DFT results

When MgCuO2 [Pm, No. 6] is calculated with PBE+U, the total magnetic moment per atom is 0.25 Bohr magnetons per atom.
When WC-type NbN (-2.4% biaxial strain in the (10-10) plane) is calculated with DFT (LDA), the average DOS within approximately ±0.2 eV of the Fermi level is 0.129 states/eV per atom.
When Mn [Fm-3m, No. 225] is calculated with DFT-r2SCAN, the single-crystal elastic constant C44 is 190.1 GPa, the polycrystalline Poisson's ratio ν (Hill average) is 0.305, the longitudinal wave velocity of the polycrystalline aggregate is 7.504 km s⁻¹, the transverse wave speed c_T in a polycrystalline solid is 3.972 km s⁻¹ and the Debye temperature from elastic constants is 605.5 K. Experimentally, Mn (A12, I-43m) has a longitudinal speed of sound of 5560 m/s and a transverse speed of sound of 3280 m/s. Experimentally, Mn (phase not stated) has a Debye temperature of 410 K (calorimetric, low temperature). Experimentally, Mn (α, complex cubic, I-43m) has a Poisson's ratio of 0.24.
When MgTiS3 [P1] (+0.75% shear strain between [100] and [010]) is calculated with DFT-r2SCAN (remark: doubtful: the differences between the cells may be largely numerical noise or rounding), the calculated band gap is 0.37 eV.
When a nanosheet of Bi2S3 (+2% biaxial strain in its plane) is calculated with PET-OMat-S (machine-learned potential), the strain energy E_s is 2.251 meV/atom and the mean normal membrane stress (tension positive) is 0.388 N/m.
We ran MACE-MPA-0 (machine-learned potential) on Cd4SSe3 [Cm, No. 8] (+2% uniaxial strain along [010]) and found that its V/N is 29.4 Å³/atom.
We ran DFT-PBEsol on Ga2Al2SbAs3 [Fmm2, No. 42] and found that its V/N is 24.2 Å³/atom.
We ran DFT-PBE on 10H-ZnS and found that its unit-cell edge length a is 3.849 Å, its lattice constant c is 31.44 Å, its D_calc is 4.011 g/cm^3 and its mean nearest-neighbour distance is 2.357 Å. Experimentally, it has a = 3.824, c = 31.2 Å (wurtzite 10H). Experimentally, ZnS (α, P63mc) has a density of 3.98 g/cm³ (300 K).